Calculated properties

Within MS0, the (100) surface of LaIr2GeP in P4/nmm (8.3 Å film) is found to have a density of states within about 0.2 eV of the Fermi level of 0.550 states/eV per atom.

Within PBEsol, the (100) surface of YCoSn in Pnma (7.2 Å film) is found to have a density of states within about 0.2 eV of the Fermi level of 0.661 states/eV per atom.

Within PBEsol, the (101) surface of Sc3Ir2Zn in P4/mmm (12.1 Å film) is found to have a density of states within about 0.2 eV of the Fermi level of 0.668 states/eV per atom.

TiIrZn2 in F-43m was studied in HISS+SOC, where its density of states within about 0.2 eV of the Fermi level equals 0.559 states/eV per atom and its mean Fermi velocity equals 4.256 10⁵ m/s.

The (110) surface of PtPdCu2 in Fm-3m (10.5 Å film) was studied in HSE06, where its density of states within about 0.2 eV of the Fermi level equals 0.660 states/eV per atom.

Within HSE06, Hf5Co4Pd in P4/mmm is found to have a density of states within about 0.2 eV of the Fermi level of 0.371 states/eV per atom, a spin polarisation near the Fermi level of 35.20 % and a largest spin moment on one atom of 1.731 μB.

Within r2SCAN+D3(BJ), a sheet of MoReS3Te in Pm (3 layers) (remark: doubtful: the cells may differ in a second way, such as a distortion that only some of them made, so their differences needn't come from the stated change) is found to have a density of states within about 0.2 eV of the Fermi level of 0.594 states/eV per atom.

Within HSE06, Sc3BiTe2 in Immm is found to have a density of states within about 0.2 eV of the Fermi level of 0.512 states/eV per atom.